{"formula": "Bi2RuTiO6", "sg": "No. 12", "case": "under an applied pressure of 8 GPa", "xc": "r2SCAN", "theoretical energy band gap [eV]": 0.00}
{"formula": "Ni5Cu2Au2", "sg": "No. 71", "case": "ε_biax = +2% in the (001) plane", "xc": "PBEsol", "unit cell dimension a [angstrom]": 3.674, "unit-cell parameter b [angstrom]": 7.883, "unit-cell edge length c [angstrom]": 7.691, "D_calc [g/cm^3]": 12.14, "average nearest-neighbour interatomic distance [angstrom]": 2.478, "smallest first-neighbour distance of nickel [angstrom]": 2.440}
{"formula": "Zr5WZn2", "sg": "No. 139", "case": "biaxially strained by -3% in the (110) plane, cell otherwise fixed", "xc": "HSE06", "DOS within ~0.2 eV of EF [states/eV per atom]": 0.821}
{"formula": "Zr6FeCd5", "sg": "No. 71", "xc": "PET-OMat-S (machine-learned potential)", "ΔHf [eV atom⁻¹]": -0.07}
{"formula": "Y2Pd3ZnSi4", "sg": "P-4m2", "xc": "PBEsol", "DOS within ~0.2 eV of EF [states/eV per atom]": 0.299}
{"formula": "Sr2Os4GeP3", "sg": "Amm2", "case": "at 9 GPa", "xc": "PBEsol", "DOS within ~0.2 eV of EF [states/eV per atom]": 0.380}
{"formula": "Co3Cu2Pd2Ni", "sg": "No. 115", "xc": "EAM (force field)", "G_VRH [GPa]": 50.73, "VRH-averaged elastic modulus E [GPa]": 136.5, "elastic stiffness coefficient c11 [GPa]": 178.8, "elastic stiffness coefficient c12 [GPa]": 130.2, "elastic stiffness coefficient c13 [GPa]": 130.6, "elastic stiffness coefficient c33 [GPa]": 185.6}
{"formula": "Ti3TaAl2N2", "sg": "P-3m1", "case": "-1.5% uniaxial strain along [11-20]", "xc": "PET-MAD-S 1.6 (machine-learned potential)", "average volume per atom [A^3/atom]": 13.2}
{"formula": "TiMn2Ga", "sg": "Fm-3m", "xc": "PBEsol", "remark": "doubtful", "magnetic moment [μ_B/atom]": 0.73}
{"formula": "Ta2MoS5Se", "sg": "Cm", "xc": "r2SCAN+D3(BJ)", "DOS within ~0.2 eV of EF [states/eV per atom]": 0.581}
{"formula": "C4H10", "sg": "P21/c", "case": "-2.4% biaxial strain in the (001) plane", "xc": "r2SCAN+D3(BJ)", "remark": "doubtful: two programs disagree under rVV10", "hole effective mass (harmonic mean over directions) [m_0]": 3.038}
{"formula": "Ni2InSn3", "sg": "No. 132", "xc": "r2SCAN", "ΔHf [eV atom⁻¹]": -0.17}